LaNiSb (space group F-43m) / DFT-PBEsol (remark: doubtful) / ε∞ (isotropic average) 21.16 / mean phonon thermal conductivity κph at a temperature of 300 K 2.577 W/m·K / mean κ_lat of the monoisotopic crystal at T = 300 K 2.593 W/m·K / direction-averaged n(0) 4.600
CaGaAlS4 (space group P4/nbm) / HLE16 / ε∞ (isotropic average) 4.386 / direction-averaged n(0) 2.094 / Δn (ne − no) 0.174
K6Au2IBr3 (space group C2) / r2SCAN+D4 / ε∞ (isotropic average) 2.911 / direction-averaged n(0) 1.706
Pb2CdSe3 (space group C2/m) / DFT-r2SCAN (remark: doubtful) / ε∞ (isotropic average) 14.30 / direction-averaged n(0) 3.781
SrLaAsS (space group R3m), +5.4% [11-20]/[0001] shear strain / r2SCAN+D3(BJ)-ATM (remark: doubtful) / ε∞ (isotropic average) 7.631 / direction-averaged n(0) 2.762
Cs2AgAuCd2Se4 (space group C2/m) / DFT-PBEsol / ε∞ (isotropic average) 5.891 / direction-averaged n(0) 2.427
ZnCdHfO4 (space group Amm2) / DFT-r2SCAN / ε∞ (isotropic average) 4.420 / direction-averaged n(0) 2.102
CuInSO (space group C2/m) / DFT-PBEsol (remark: doubtful) / ε∞ (isotropic average) 6.925 / direction-averaged n(0) 2.632
Cs2KAg3C6 (space group C2/m) / DFT-PBEsol (remark: doubtful: it relaxed to a cell whose proportions differ from the given one's by over 8%) / ε∞ (isotropic average) 3.383 / direction-averaged n(0) 1.839
TiAuAl (space group F-43m) / DFT-PBEsol (remark: doubtful) / ε∞ (isotropic average) 25.17 / direction-averaged n(0) 5.017
NaCd2InSe3S (space group Cm) / DFT-r2SCAN / ε∞ (isotropic average) 5.448 / direction-averaged n(0) 2.334
RbAuSe2O8 (space group P-1) / DFT-r2SCAN / ε∞ (isotropic average) 3.216 / direction-averaged n(0) 1.793
K2MgZrS4 (space group P2/m) / DFT-PBEsol (remark: doubtful) / ε∞ (isotropic average) 5.910 / direction-averaged n(0) 2.431
Na2Al2S3Te (space group C2) / DFT-r2SCAN / ε∞ (isotropic average) 4.173 / direction-averaged n(0) 2.043
KInGe2O6 (space group C2/c) / DFT-r2SCAN / ε∞ (isotropic average) 3.281 / direction-averaged n(0) 1.811
SrCaHgF6 (space group Imm2) / DFT-r2SCAN / ε∞ (isotropic average) 2.510 / direction-averaged n(0) 1.585
In2S3 (indium sulfide) (space group C2/m), +3% biaxial strain parallel to (001), zero out-of-plane strain / DFT-r2SCAN / ε∞ (isotropic average) 6.963 / direction-averaged n(0) 2.639 [lab value: In2S3 (γ, P-3m1): refractive index 3.06 (300 K, As-doped); unstrained In2S3 (I41/amd): electronic permittivity 6.5]
KRb3SeSO6 (space group P3m1) / DFT-PBEsol / ε∞ (isotropic average) 2.626 / direction-averaged n(0) 1.621 / Δn (ne − no) -0.040
rock salt lead telluride (space group Fm-3m), +2.25% strain along [110], no Poisson relaxation / DFT-PBEsol (remark: doubtful) / ε∞ (isotropic average) 29.22 / direction-averaged n(0) 5.405 [lab value: unstrained PbTe (Fm-3m): refractive index 5.67 (n_infinity, electronic long-wavelength limit); unstrained PbTe (rock-salt, Fm-3m): electronic permittivity 32.6]
Ca2LaNbO6 (space group R3), +2% biaxial strain parallel to (0001), zero out-of-plane strain / GAM / ε∞ (isotropic average) 4.426 / direction-averaged n(0) 2.104 / Δn (ne − no) -0.068
Zn2HfO4 (space group C2/m) / DFT-r2SCAN / ε∞ (isotropic average) 3.900 / direction-averaged n(0) 1.975
Ca4NSbTe (space group Cmcm) / DFT-PBEsol (remark: doubtful) / ε∞ (isotropic average) 8.630 / mean phonon thermal conductivity κph at a temperature of 300 K 3.623 W/m·K / mean κ_lat of the monoisotopic crystal at T = 300 K 3.660 W/m·K / direction-averaged n(0) 2.938
Ba2SnS4 (space group Ama2) / DFT-PBEsol / ε∞ (isotropic average) 5.369 / direction-averaged n(0) 2.317
MgCd3S3Se (space group P3m1), 1 GPa / DFT-PBEsol (remark: doubtful) / ε∞ (isotropic average) 5.903 / direction-averaged n(0) 2.430
NaCuC2 (space group P4/mmm), +1% (110) biaxial strain / r2SCAN+D4 (remark: doubtful) / ε∞ (isotropic average) 4.505 / direction-averaged n(0) 2.122
Au2ZnSiSe4 (space group I-4) / HLE16 (remark: doubtful) / ε∞ (isotropic average) 7.481 / direction-averaged n(0) 2.735
Mg2In2BrCl5 (space group I4/mmm) / GAM / ε∞ (isotropic average) 3.714 / direction-averaged n(0) 1.927 / Δn (ne − no) -0.045
Ba2InGaO5 (space group Ima2) / DFT-r2SCAN (remark: doubtful) / ε∞ (isotropic average) 3.960 / direction-averaged n(0) 1.990
Rb2NaRhBr6 (space group P-3m1) / DFT (LDA) / ε∞ (isotropic average) 3.810 / direction-averaged n(0) 1.952
Be2SnZn2Te5 (space group Imm2) / DFT-PBEsol (remark: doubtful) / ε∞ (isotropic average) 11.25 / direction-averaged n(0) 3.354
NaLiCdO2 (space group P3m1) / DFT (LDA) (remark: doubtful) / ε∞ (isotropic average) 4.625 / direction-averaged n(0) 2.151
Mo3WO12 (space group Cm), 6 GPa / DFT-PBEsol (remark: doubtful) / ε∞ (isotropic average) 6.174 / direction-averaged n(0) 2.485